First-principles data

With r2SCAN+rVV10, we obtain for SnHf2Sb3 (#115) a calculated bandgap energy of 0.00 eV.